Calculated properties

r²SCAN predicts that platinum in I4/mmm has an in-plane ρλ product of 4.099 10⁻¹⁶ Ω m², a bulk resistivity × MFP, c direction of 3.426 10⁻¹⁶ Ω m² and a ΔE vs. FCC of -4.58 meV atom⁻¹.
PBEsol predicts that RuFe$_{2}$V$_{5}$ in Cmmm has a formation energy of -0.22 eV/atom.
PBEsol predicts that silver arsenide in Pm$\bar{3}$m has a lowest q = 0 optical phonon frequency ν$_{opt}$ (minus sign if imaginary) of -68.60 cm-1, a mean clamped-ion dielectric constant of 7.242, a polarization-averaged long-wavelength refractive index of 2.691 and a n$_{e}$ − n$_{o}$ of 0.000.
HSE06 predicts that CoReB$_{2}$ in Amm2 (remark: without LO-TO splitting) has a top zone-centre optical mode of 748 cm-1.
PBEsol predicts that ScCu4Ga in F-43m has a lowest q = 0 optical phonon frequency ν$_{opt}$ (minus sign if imaginary) of 82.14 cm-1.
PBEsol predicts that MgCs$_{2}$H$_{4}$ in I4/mmm (-1.6% axial strain in the [100] direction) (remark: without LO-TO splitting) has a top zone-centre optical mode of 1027 cm-1.
HSE06 gives IrPS in P2$_{1}$3 (+3.6% [001] uniaxial strain, lateral dimensions fixed) a calculated bandgap energy of 2.74 eV.
LDA gives Au$_{2}$IrMg$_{3}$ in P4/mmm (remark: doubtful: it includes the strain energy of another functional's geometry) a formation energy of -0.52 eV/atom.
PBEsol gives Li$_{3}$La$_{2}$Ca in P4/mmm an average volume per atom of 28.5 Å³ per atom.
LDA predicts that GaSbSSe2 in P3m1 has an average volume per atom of 22.2 Å³ per atom.
PBEsol predicts that BAl$_{2}$PAs$_{2}$ in Immm has a bulk modulus K of 95 GPa.
r²SCAN+SOC gives Cd3Hg3Se2S4 in Cm a calculated bandgap energy of 0.45 eV.
PBEsol predicts that CdK$_{2}$SiSe$_{4}$ in I$\bar{4}$2m has a lowest q = 0 optical phonon frequency ν$_{opt}$ (minus sign if imaginary) of 59.09 cm-1, a mean clamped-ion dielectric constant of 5.484, a polarization-averaged long-wavelength refractive index of 2.342 and a n$_{e}$ − n$_{o}$ of 0.333.
HSE06 gives Sc$_{2}$CH$_{2}$ in P$\bar{3}$m1 (-0.5% biaxial strain parallel to (0001)) an electronic DOS in a window of about ±0.2 eV centered on the Fermi energy of 0.078 states/eV per atom, an E(ε) − E(0) of 0.506 meV atom⁻¹ and a mean in-plane stress σ$_{∥}$ (positive = tensile) of -1.529 GPa.
AM05 gives CsCl$_{2}$ in I4/mmm (remark: without LO-TO splitting) a top zone-centre optical mode of 352 cm-1.
PBEsol+DMFT predicts that Al$_{3}$Mn$_{2}$ in I4/mmm has a calculated bandgap energy of 0.00 eV. In experiments on Al3Mn2 (phase not stated), the band gap is 0 eV (metallic, no gap).
DD-r²SCANH gives TlGeSbCl$_{6}$ in P312 (lattice fixed to that of TlGeSbBr$_{6}$) a calculated direct band gap of 4.561 eV.
mBJ predicts that titanium orthosilicate in Cmmm has a m$_{h}$* (harmonic average over directions) of 1.926 m₀.
HSE06 gives Au$_{2}$CuY in P4/mmm an average volume per atom of 19.4 Å³ per atom.
PBEsol predicts that Al$_{5}$Si in P$\bar{6}$2m has a formation energy of 0.07 eV/atom.
r²SCAN gives PtCa$_{3}$Sr in Pm$\bar{3}$m a cell length a of 5.717 angstrom, a ρ$_{calc}$ of 3.582 g cm⁻³ and a mean distance to the closest neighbouring atom of 3.095 angstrom.
LDA gives PtRu in P4/mmm an average volume per atom of 13.8 Å³ per atom.
LDA gives La$_{2}$AsTe in R$\bar{3}$m an electronic DOS in a window of about ±0.2 eV centered on the Fermi energy of 0.385 states/eV per atom, a Fermi velocity averaged over the Fermi surface of 6.316 10⁵ m/s, a modulus of rigidity (Hill average) of 39.13 GPa, a Young's modulus (Voigt–Reuss–Hill average) of 99.16 GPa, an elastic constant C$_{11}$ of 121.5 GPa and an elastic constant C$_{12}$ of 35.63 GPa.
HSE06 gives Ag$_{4}$PdCa in F$\bar{4}$3m (+0.5% biaxial strain parallel to (111)) a calculated bandgap energy of 0.00 eV.
WC gives CuSbS in Pmn2$_{1}$ (remark: doubtful: it includes the strain energy of another functional's geometry) a formation energy of -0.14 eV/atom.
PBEsol predicts that SnMgPb$_{2}$Te$_{4}$ in P4mm has a formation energy of -0.44 eV/atom.
r²SCAN gives Bi$_{2}$CaSO$_{3}$ in Cm a static ε$_{r}$ of 16.5.
PBEsol gives Ni$_{2}$Ti in Cmcm (+1% axial strain in the [010] direction) (remark: without LO-TO splitting) a top zone-centre optical mode of 284 cm-1.
PBEsol predicts that ordered Sn$_{0.125}$Si$_{0.875}$ in Cm ((001) plane strained biaxially by +1.6%, remaining dimensions unchanged) has an E(ε) − E(0) of 6.769 meV atom⁻¹ and a mean in-plane stress σ$_{∥}$ (positive = tensile) of 3.038 GPa.
HSE06 predicts that Al$_{4}$PtCuIr$_{2}$ in C222 has an electronic DOS in a window of about ±0.2 eV centered on the Fermi energy of 0.244 states/eV per atom.
HSE06 predicts that Co$_{8}$N in Fm$\bar{3}$m (applied [001]–[110] shear of +4.5%) has a calculated bandgap energy of 0.00 eV.
PBEsol gives ZnTi$_{3}$N$_{2}$ in P6$_{3}$/mmc a bulk modulus K of 177 GPa.